Computed values

According to r2SCAN meta-GGA, Mg substituting for Hf complexed with an interstitial Li atom in monoclinic hafnium(IV) oxide (P2_1/c) (charge -1) has a Bader charge of O (one atom 1.7 Å from the defect's centre) of -1.36 e, a Bader charge of O (one atom 1.8 Å from the defect's centre) of -1.36 e, a Bader charge of O (one atom 1.9 Å from the defect's centre) of -1.41 e, a Bader charge of O (one atom 2.5 Å from the defect's centre) of -1.34 e, a Bader charge of O (mean over 2 atoms 2.8 Å from the defect's centre) of -1.35 e and a Bader charge of O (one atom 2.9 Å from the defect's centre) of -1.34 e.
At the r²SCAN on r²SCAN+rVV10 geometries level, an O atom (bonded to P, and to Ti of the surface) of intact adsorbed BuPO3H2 on hydroxyl-covered anatase TiO2(001) with a terminal OH density of 4.7 × 10¹⁴ cm⁻² (coverage 0.78 per nm²) (remark: the real surface's full reconstruction is left out) shows a Bader charge of O (ground state) of -1.44 e, a Bader charge of O (with the core hole, counting its charge) of -0.84 e and an adsorbate's gain of Bader electrons with the core hole (which overstates the charge transfer) of 0.23.
At the r²SCAN on r²SCAN+rVV10 geometries level, an O atom (in C4H10AlO3; bonded to 2 O) of the adsorbed product of the step O-AlEt2* + O3 → O-AlEt(OOOEt)* (earlier: AlEt3 monomer binds at O-H and loses Et as C2H6) on α-cristobalite SiO2(101) with 4.9 single silanols per nm² (coverage 0.61 per nm²) (remark: the product may have lower forms) shows a Bader charge of O (ground state) of -0.07 e.
At the r2SCAN meta-GGA level, Ca substituting for Al complexed with an Al vacancy defect in α-aluminum(III) oxide (R-3c) (charge -2, atom: O with 1 O at 1.49 Å, 2 Al at 1.87 to 1.93 Å and 1 Ca at 2.16 Å, 1.8 Å from the defect) shows a Bader charge of O (ground state) of -0.87 e and a change in the Bader charge of O (from the perfect crystal) of 0.80 e.
At the r2SCAN meta-GGA level, Cu on Zr's site in monoclinic ZrO2 (P21/c) (charge -1) (remark: the ground state's spin is unsure) shows a Bader charge of O (mean over 2 atoms 3.1 Å from the defect's centre) of -1.31 e, a Bader charge of Zr (one atom 3.2 Å from the defect's centre) of 2.66 e, a Bader charge of Zr (one atom 3.5 Å from the defect's centre) of 2.66 e, a Bader charge of Zr (mean over 3 atoms 3.6 Å from the defect's centre) of 2.66 e and a Bader charge of Zr (mean over 2 atoms 4.1 Å from the defect's centre) of 2.67 e.
At the r²SCAN on r²SCAN+rVV10 geometries level, an O atom (in HO2; bonded to H and O) of the adsorbed product of the step OH* + H2O2 → OOH* + H2O on OH-covered β-Ga2O3(010) (terminal hydroxyl density 5.8 nm⁻², bridging hydroxyl density 5.8 nm⁻²) (coverage 0.73 per nm²) (remark: the product may have lower forms; less sure, as electrons probably drifted into a level that the hole pulls down) shows a Bader charge of O (with the core hole, counting its charge) of -0.43 e and an adsorbate's gain of Bader electrons with the core hole (which overstates the charge transfer) of 0.28.
According to r2SCAN meta-GGA, Sr substituting for Hf complexed with an O vacancy defect in ordered Hf0.5Zr0.5O2 (Pc) (polar orthorhombic phase, Hf and Zr in alternate (001) planes, charge -2, on the O site with 2 Hf at 2.04 to 2.13 Å and 1 Zr at 2.17 Å, atom: O with 2 Zr at 2.08 to 2.22 Å, 1 Hf at 2.12 Å and 1 Sr at 2.52 Å, 2.5 Å from the defect) (remark: the vacancy's electrons may be shared out unevenly) has a Bader charge of O (ground state) of -1.34 e and a change in the Bader charge of O (from the perfect crystal) of 0.00 e.